formula	case	method	remark	highest occupied level relative to that of the polar Pca2_1 film, aligned at the anions [eV]	CBM relative to the polar Pca21 film's CBM, anion-aligned [eV]
t-phase Hf<sub>0.5</sub>Zr<sub>0.5</sub>O<sub>2</sub> (P42/nmc) with 6.25% Ga (cation-site basis) and 1.56% compensating O vacancies (O-site basis)	ε<sub>xx</sub> = ε<sub>yy</sub> = 0% referred to the polar phase's (111) plane, this phase's own lowest-energy orientation, one SQS realization, Hf<sub>15</sub>Zr<sub>15</sub>Ga<sub>2</sub>O<sub>63</sub>	HSE06 on r2SCAN+rVV10 geometries	not checked against measurements; the tetragonal cell is distorted, and is tetragonal only on average	-0.13	0.52
Ti-substituted Pbca ZrO<sub>2</sub> (antipolar orthorhombic), Ti/(all cations) = 6.25%	ε<sub>xx</sub> = ε<sub>yy</sub> = -1% referred to the polar phase's (111) plane, this phase's own lowest-energy orientation, one SQS realization, Zr<sub>30</sub>Ti<sub>2</sub>O<sub>64</sub>	HSE06 on r2SCAN+rVV10 geometries	not checked against measurements	-0.11	-0.15
monoclinic (P21/c) HfO2 with Si on 6.25% of the cation sites	clamped to the polar phase's (001) plane at -2% biaxial strain, in its own lowest orientation, one quasi-random Hf30Si2O64 cell	HSE06 on r2SCAN+rVV10 geometries	not checked against measurements	0.14	-0.38
O-deficient, Mg-doped monoclinic Hf<sub>0.5</sub>Zr<sub>0.5</sub>O<sub>2</sub> (P21/c), 3.12% of cation sites holding Mg and 1.56% of O sites empty for charge neutrality	ε<sub>xx</sub> = ε<sub>yy</sub> = +3% referred to the polar phase's (111) plane, this phase's own lowest-energy orientation, one SQS realization, Zr<sub>16</sub>Hf<sub>15</sub>MgO<sub>63</sub>	HSE06 on r2SCAN+rVV10 geometries	not checked against measurements	-0.14	-0.08
monoclinic (P21/c) ZrO2	clamped to the polar phase's (001) plane at -1% biaxial strain, in its own lowest orientation	HSE06 on r2SCAN+rVV10 geometries	not checked against measurements	-0.10	-0.28
oxygen-deficient tetragonal HfO<sub>2</sub> (P42/nmc), 1.56% of O sites vacant with no charge compensation	Hf<sub>32</sub>O<sub>63</sub> cell, energetically most favorable orientation of this phase when held to the polar phase's (111) plane at +2% equibiaxial strain	HSE06 on r2SCAN+rVV10 geometries	not checked against measurements; the tetragonal cell is distorted, and is tetragonal only on average	-0.06	-0.12
tetragonal polymorph of Hf<sub>0.5</sub>Zr<sub>0.5</sub>O<sub>2</sub> (P42/nmc)	ε<sub>xx</sub> = ε<sub>yy</sub> = +1% referred to the polar phase's (111) plane, this phase's own lowest-energy orientation, one SQS realization, Hf<sub>16</sub>Zr<sub>16</sub>O<sub>64</sub>	HSE06 on r2SCAN+rVV10 geometries	not checked against measurements	-0.19	0.06
antipolar orthorhombic (Pbca) ZrO2 with Y on 6.25% of the cation sites and compensating vacancies on 1.56% of the O sites	clamped to the polar phase's (111) plane at -2% biaxial strain, in its own lowest orientation, one quasi-random Zr30Y2O63 cell	HSE06 on r2SCAN+rVV10 geometries	not checked against measurements	-0.09	-0.10
antipolar orthorhombic (Pbca) HfO2 with Al on 6.25% of the cation sites and compensating vacancies on 1.56% of the O sites	clamped to the polar phase's (001) plane at -3% biaxial strain, in its own lowest orientation, one quasi-random Hf30Al2O63 cell	HSE06 on r2SCAN+rVV10 geometries	not checked against measurements	-0.09	-0.38
monoclinic (P21/c) HfO2 with Sr on 3.12% of the cation sites and compensating vacancies on 1.56% of the O sites	clamped to the polar phase's (001) plane at +1% biaxial strain, in its own lowest orientation, one quasi-random Hf31SrO63 cell	HSE06 on r2SCAN+rVV10 geometries	not checked against measurements	-0.03	0.20
Ce-doped monoclinic HfO<sub>2</sub> (P21/c) with 6.25% of cation sites substituted	ε<sub>xx</sub> = ε<sub>yy</sub> = +2% referred to the polar phase's (111) plane, this phase's own lowest-energy orientation, one SQS realization, Hf<sub>30</sub>Ce<sub>2</sub>O<sub>64</sub>	HSE06 on r2SCAN+rVV10 geometries	not checked against measurements	-0.14	0.16
Ce-doped monoclinic ZrO<sub>2</sub> (P21/c) with 6.25% of cation sites substituted	ε<sub>xx</sub> = ε<sub>yy</sub> = 0% referred to the polar phase's (001) plane, this phase's own lowest-energy orientation, one SQS realization, Zr<sub>30</sub>Ce<sub>2</sub>O<sub>64</sub>	HSE06 on r2SCAN+rVV10 geometries	not checked against measurements	-0.09	0.11